Simulation summary

1. Ta$_2$SiC (space group P6$_3$/mmc, #194): r2SCAN (remark: metallic, and in good metals electrons carry most of the heat) κ$_e$ (Wiedemann–Franz, 300 K) 39 W/mK, K/G 1.96, longitudinal elastic wave velocity (v$_l$) 5.72 km/s, transverse elastic wave velocity v$_t$ 3.15 km/s, mean sound velocity v$_m$ 3.51 km/s, Debye temperature (Θ$_D$) 437 K, κ$_{ph}$,min 1.2 W/mK
2. Ca$_2$FeSbO$_6$ (space group P2$_1$/c, #14): r2SCAN+U V$_{zz}$(Ca) -2.40 ×10²¹ V/m², (V$_{xx}$ − V$_{yy}$)/V$_{zz}$ at the Ca site 0.17, magnitude of the Ca quadrupole coupling constant 2.37 MHz, highest zero-field quadrupole resonance frequency of the Ca nuclei 0.505 MHz, V$_{zz}$(Fe) -0.70 ×10²¹ V/m², (V$_{xx}$ − V$_{yy}$)/V$_{zz}$ at the Fe site 0.21